DFT results

| Crystal | Space group | Case | Functional | Remark | Result | experimental value |
|---|---|---|---|---|---|---|
| Pb4F7I | Cmcm, no. 63 | neutral iodine-on-lead antisite defect (IPb) (8-fold site), 24-atom cell, chemical potentials of the pure elements | r2SCAN | doubtful: the cell's symmetry or starting geometry may have kept it from a lower structure | defect formation enthalpy ΔH_f 6.3 eV | - |
| VTiTaC3 | P3m1 | neutral Ti vacancy, 24-atom cell | TM | - | electronic density of states near the Fermi level (within about 0.4 eV) 0.335 states/eV per atom | - |
| SnPb3MgS5 | Cm, no. 8 | substitutional indium on the lead site (InPb) (site 2 of 3), substitution level 1/9 | HSE06 | - | theoretical maximum gap around the Fermi energy 0.444 eV; theoretical HOMO-LUMO energy gap ΔE_HL 0.000 eV | - |
| Al2In2PSb3 | Cm, no. 8 | (010) facet, 6.6 Å slab | BEEF-vdW | doubtful: it includes the strain energy of another functional's geometry | surface energy 0.5 J/m^2 | - |
| PbPtAsO6 | P312, no. 149 | neutral lithium interstitial (Li(i)), periodic cell with 27 atoms | r2SCAN | - | electronic density of states near the Fermi level (within about 0.4 eV) 0.248 states/eV per atom | - |
| AlCu2Ni3 | P-3m1, no. 164 | (0001) facet, 18.5 Å slab | HSE06 | doubtful: it includes the strain energy of another functional's geometry | surface energy 2.0 J/m^2 | - |
| In2GaAs3 | Pm | Sn substituting for As (site 3 of 6), 1 in 12 | LDA | - | theoretical HOMO-LUMO energy gap ΔE_HL 0.000 eV | - |
| Al4CuNiCo2 | P4/mmm, no. 123 | neutral aluminum vacancy (VAl), 32-atom cell, chemical potentials of the pure elements | N12 | doubtful: it includes the strain energy of another functional's geometry | defect formation enthalpy ΔH_f 3.0 eV | - |
| Cr2Ti2C3N | R-3m, no. 166 | (11-20) facet, 7.3 Å slab | r2SCAN | - | electronic density of states near the Fermi level (within about 0.2 eV) 0.497 states/eV per atom | - |
| AlMn2 | I4/mmm, no. 139 | (110) facet, 9.7 Å slab | PET-OMat-S (machine-learned potential) | - | surface energy 2.3 J/m^2 | - |
| Ca3Hf2TiIr3Ga3 | Imm2 | - | r2SCAN | - | incompressibility 132 GPa | - |
| corundum-type V2O3 | R-3c | - | vdW-DF-cx | - | electronic density of states near the Fermi level (within about 0.4 eV) 0.788 states/eV per atom; degree of spin polarisation around E_F 48.72 %; max. atomic spin moment m_s 1.172 Bohr magnetons | ordered moment 1.2 μB (for V) |
| Ti2ZnAl3 | P63/mmc | neutral Ti vacancy, 36-atom cell, from the pure elements | HSE06 | doubtful: it includes the strain energy of another functional's geometry | defect formation enthalpy ΔH_f 2.5 eV | - |
| PtRhLa2P2 | P-6m2, no. 187 | (11-20) facet, 4.1 Å slab | GAM | doubtful: it includes the strain energy of another functional's geometry | surface energy 1.0 J/m^2 | - |
| W2V2CN3 | Fmm2, no. 42 | substitutional oxygen on the nitrogen site (O(N)) (next to 4 V and 2 W), substitution level 1/9 | r2SCAN | - | electronic density of states near the Fermi level (within about 0.4 eV) 0.395 states/eV per atom | - |
| Ca3IrAl3Si2 | P-62m | (10-10) surface, 11.8 Å film | rVV10 | - | electronic density of states near the Fermi level (within about 0.2 eV) 0.612 states/eV per atom | - |
| hafnium titanate | Pnc2, no. 30 | neutral hafnium vacancy (VHf), periodic cell with 24 atoms | HSE06 | - | theoretical maximum gap around the Fermi energy 1.987 eV; theoretical HOMO-LUMO energy gap ΔE_HL 1.086 eV; net spin magnetization integrated over the cell 4 Bohr magnetons; max. atomic spin moment m_s 0.750 Bohr magnetons | HfTiO4 (orthorhombic, Pbcn): optical gap 3.42 eV (film, as deposited, indirect allowed transition, XPS Hf:Ti 0.48:0.52, optical absorption) |
| Au6GeBi2 | P-3m1, no. 164 | (0001) facet, 12.3 Å slab | r2SCAN | doubtful: it includes the strain energy of another functional's geometry | surface energy 0.6 J/m^2 | - |
| CaRb2H4 | I4/mmm, no. 139 | - | PBEsol | - | theoretical E_g 3.1 eV | - |
| samarium scandium oxide | Pnma, no. 62 | (100) facet, 8.6 Å slab | PBEsol | - | surface energy 1.1 J/m^2 | - |
| NiWO4 | P2/c | Na substituting for W, 1 in 4 | r²SCAN+rVV10 | not the ground state | net spin magnetization integrated over the cell 5 Bohr magnetons; max. atomic spin moment m_s 0.989 Bohr magnetons | - |
| WC-type ruthenium monoboride | - | substitutional molybdenum on the ruthenium site (MoRu), substitution level 1/18 | r²SCAN+SOC | - | electronic density of states near the Fermi level (within about 0.4 eV) 0.320 states/eV per atom | - |
| Y4Se3S | Pm-3m, no. 221 | neutral sulfur-on-selenium antisite defect (SSe), periodic cell with 32 atoms | HSE06 | - | electronic density of states near the Fermi level (within about 0.4 eV) 0.430 states/eV per atom | - |
| SnHgAg2Se2Te2 | C2, no. 5 | substitutional manganese on the silver site (MnAg), substitution level 1/8 | r2SCAN | - | cell parameter a 13.94 Å; b 6.312 Å; unit-cell edge length c 6.291 Å; average bond length at the dopant site (4 nearest neighbors) 2.646 Å; ΔV/V (per-atom volumes) 0.453 % | - |